[hybrid DFT (HSE06)] ordered Hf1.5Zr0.5Co(110) surface (space group Pmc2_1), film 3.8 angstroms in thickness: vacuum work function = 3.1 eV
[DFT-PBEsol] Ta2RuNiSn2 (space group I-42d), (110) surface, 8.6 Å film: vacuum work function = 4.5 eV
[r2SCAN+D3(BJ)] SrN(001) surface (space group C2/m), film 19.9 angstroms in thickness: vacuum work function = 1.7 eV
[EV93] V3W3Cr2, (010)-oriented film, ~8 Å slab cut parallel to {110} of the tetragonal parent structure, with Ta occupying the outermost V sites: vacuum work function = 4.3 eV
[DFT-PBEsol] BaZn2Bi2(100) surface (space group I4/mmm), film 5.0 angstroms in thickness: vacuum work function = 3.9 eV
[PBEsol+SOC] PuRu(110) surface (space group Pm-3m), film 11.7 angstroms in thickness (remark: doubtful): vacuum work function = 3.3 eV
[BLYP] PdIn2(100) surface (space group I4/mcm), film 13.1 angstroms in thickness: vacuum work function = 3.5 eV
[hybrid DFT (HSE06)] CaLaPdAu(110) surface (space group F-43m), film 7.6 angstroms in thickness: vacuum work function = 2.8 eV
[mBEEF] TiZnGa(11-20) surface (space group P6_3/mmc), film 8.4 angstroms in thickness: vacuum work function = 4.7 eV
[hybrid DFT (HSE06)] FeRhPdZn(110) surface (space group F-43m), film 6.3 angstroms in thickness: vacuum work function = 4.4 eV
[DFT-PBEsol] YNi2In(10-10) surface (space group P6_3/mmc), film 7.5 angstroms in thickness: vacuum work function = 3.6 eV
[DFT (r2SCAN)] TaCu(001) surface (space group P4/nmm), film 15.1 angstroms in thickness: vacuum work function = 5.1 eV